{"compound": "reaction Ru(C2H5)Cp(CO)2* + H* → RuCp(CO)2* + C2H6* on Ru(10-15)", "method": "harmonic transition-state theory on rev-vdW-DF2", "remark": "this method missed its lab check on barriers; an adsorbate's ring lies on the surface, and has nearly left its metal; a much lower path may exist", "common logarithm of the rate constant of the back reaction in s⁻¹ per site, at 300 °C and unit coverages": -20.5}